| compound | symmetry | case | functional | remark | result |
|---|---|---|---|---|---|
| 4H-SnS2 | P63mc | Ag substituting for Sn, 1 in 8 | r2SCAN+D3(BJ) | - | lattice constant a 3.650 Å; lattice constant c 11.80 Å; mean distance from the doped site to its 6 nearest neighbours 2.527 Å; change in volume per atom -1.479 % |
| Ir₂CoGe₄ | C2/m | (001) surface, 11.1 Å thick film | r2SCAN+rVV10 | - | density of states within about 0.2 eV of the Fermi level 0.470 states/eV per atom |
| MoRu2Ni | Imm2 | (100) surface, 8.1 Å film | HSE06 hybrid DFT | doubtful: it includes the strain energy of another functional's geometry | surface energy 2.80 J/m2 |
| K₂SrSnBr₆ | R3 | - | SevenNet-l3i5 (machine-learned potential) | - | formation energy -1.68 eV/atom |